Calculated properties

| Compound | Method | Remark | ΔE of dissociation at 0 K [eV] |
|---|---|---|---|
| gas-phase dissociation GeF4(NMe3)⁻ → GeF3(NMe3)⁻ (as loosely held pieces) + F | ωB97M-V//ωB97X-D3(BJ) | not checked against measurements | 2.85 |